Relaxed structures from a DFT study of Al on La's site next to Y on La's site in La2O3 (P-3m1)

They can include metastable forms, forms that only their symmetry keeps from distorting, and reference structures, such as a clean host or a free molecule. Many lattices were held, and may come from another functional. Learned potentials proposed many of the starting structures, and made any amorphous part.

A supercell with the defect (1 Al, 46 La, 72 O and 1 Y atoms), relaxed in r2SCAN:
120
Lattice="0 13.6321 0 11.8057 -6.816 0 0 -6.816 -12.254" pbc="T T T"
O 9.798 -3.397 -12.251
O 5.942 -10.214 -12.229
O 4.231 -6.99 -12.158
O 7.89 -6.842 -12.232
O 1.95 -3.041 -12.182
O 11.479 -0.159 -12.186
O 3.929 0.017 -12.239
O 7.853 -0.042 -12.244
La 9.87 -7.93 -10.766
La 3.935 -4.566 -10.776
La 0.008 -4.539 -10.791
La 11.767 -4.501 -10.759
La 3.972 2.299 -10.782
La 1.978 5.706 -10.793
La 5.926 -7.975 -10.727
La 7.853 -4.575 -10.747
La 1.975 -1.105 -10.744
La 5.873 -1.129 -10.747
La 9.803 -1.133 -10.737
La 7.869 2.242 -10.736
O 7.959 -9.135 -10.09
O 11.793 -9.088 -10.057
O 1.964 -5.662 -10.148
O 9.837 -5.667 -10.092
O 3.95 -2.3 -10.052
O 7.795 -2.319 -10.087
O 5.913 1.132 -10.096
O 1.952 1.242 -10.146
O 3.916 4.542 -10.071
O 0.007 4.551 -10.063
O 5.904 -5.676 -10.032
O 9.83 1.171 -10.039
O 3.941 2.272 -8.376
O 9.841 -7.933 -8.31
O 0.01 -4.551 -8.303
O 3.929 -4.572 -8.283
O 7.86 -4.553 -8.275
O 11.792 -4.525 -8.289
O 1.988 -1.09 -8.25
O 5.896 -1.136 -8.286
O 1.965 5.722 -8.328
O 5.943 -7.982 -8.226
O 9.795 -1.128 -8.243
O 7.862 2.279 -8.24
La 0.003 -2.269 -7.661
La 3.943 -2.298 -7.661
La 1.991 1.204 -7.676
La 0.01 4.578 -7.665
La 5.903 -5.697 -7.618
La 9.834 -5.673 -7.64
La 7.84 -2.29 -7.635
La 5.865 1.142 -7.619
La 9.847 1.157 -7.626
La 3.91 4.523 -7.646
La 7.927 4.546 -7.644
La 1.955 7.956 -7.645
O 2.016 3.438 -6.226
O 7.938 -6.795 -6.089
O 11.773 -6.805 -6.119
O 1.967 -3.375 -6.128
O 5.868 -3.396 -6.104
O 9.849 -3.435 -6.101
O 3.996 0.144 -6.126
O 5.702 3.267 -6.055
O 9.887 3.454 -6.131
O 0.023 6.81 -6.113
O 3.916 6.759 -6.059
O 7.792 0.019 -6.021
La 1.967 -1.102 -4.757
La 11.803 -4.53 -4.742
Y 3.994 2.267 -4.678
La 9.827 -7.947 -4.636
La 7.89 -4.573 -4.584
La 3.94 -4.512 -4.588
La 5.902 -1.108 -4.621
La 9.845 -1.145 -4.601
La 7.805 2.228 -4.583
La 11.804 2.31 -4.591
La 5.834 5.631 -4.591
La 1.986 5.679 -4.632
O 2.057 1.217 -4.214
O 7.878 -2.29 -3.959
O 3.865 -2.21 -3.958
O 9.832 1.147 -3.959
O 0.012 4.488 -3.961
O 7.826 4.514 -4.003
O 1.969 7.983 -3.957
O 9.914 -5.64 -3.924
O 0.073 -2.211 -3.941
O 5.76 1.205 -3.899
O 3.908 4.368 -3.939
O 5.892 7.927 -3.949
Al 1.993 1.169 -2.403
O 9.871 -1.156 -2.169
O 5.931 -1.146 -2.224
O 1.968 -0.614 -2.191
O 0.439 2.039 -2.181
O 7.82 2.237 -2.159
O 11.803 2.329 -2.151
O 5.841 5.636 -2.167
O 1.984 5.721 -2.235
O 9.791 5.66 -2.241
O 7.903 -4.58 -2.145
O 3.532 2.033 -2.13
O 3.941 9.15 -2.143
La 9.962 -5.707 -1.514
La 7.882 -2.288 -1.525
La 3.892 -2.138 -1.522
La 5.774 1.108 -1.493
La 9.835 1.138 -1.518
La 3.838 4.43 -1.514
La 0.084 4.476 -1.52
La 7.85 4.528 -1.534
La 5.9 7.934 -1.513
La 1.965 7.975 -1.526
La 0.031 11.493 -1.522
O 10.026 -3.503 -0.115
O 5.744 3.296 -0.081
O 1.96 10.472 -0.131
O 0 6.821 -0.018
